Computed values

Formula	Symmetry	System	Theory	Result
Tl₃Br₂I	P6̄m2	-0.5% [0001] uniaxial strain	DFT-PBEsol	lattice parameter a 4.541 angstrom; c 12.30 angstrom; calculated density 6.801 g/cm^3; mean nearest-neighbour (NN) spacing 3.301 angstrom; d_min(Tl–first shell) 3.272 angstrom; largest Tl–ligand distance in the first coordination shell 3.422 angstrom
Ni₃Co₃FeMn	P4mm	biaxial ε∥ = +0.75%, (001) plane	DFT-PBEsol	lattice parameter a 3.509 angstrom; c 6.902 angstrom; calculated density 9.057 g/cm^3; mean nearest-neighbour (NN) spacing 2.445 angstrom; d_min(Co–first shell) 2.424 angstrom; largest Co–ligand distance in the first coordination shell 2.482 angstrom
Zn₂SeTe	P3m1	-	DFT-PBE	lattice parameter a 4.208 angstrom; c 6.912 angstrom; calculated density 5.285 g/cm^3; mean nearest-neighbour (NN) spacing 2.533 angstrom
ScInN2	R-3m	-4.5% uniaxial strain along [0001]	DFT-PBEsol	lattice parameter a 3.282 angstrom; c 14.85 angstrom; calculated density 6.752 g/cm^3; mean nearest-neighbour (NN) spacing 2.246 angstrom; d_min(Sc–first shell) 2.227 angstrom; largest Sc–ligand distance in the first coordination shell 2.227 angstrom